Task: estimate the PBEsol+D3(BJ) result for Na3BaSr2AsSb2 (space group Amm2) (remark: doubtful: it includes the strain energy of another functional's geometry).
Answer: ΔH_mix relative to Na3Ba3AsSb2 (P-62m) and Na3Sr3AsSb2 (P-62m) 1.259 meV/atom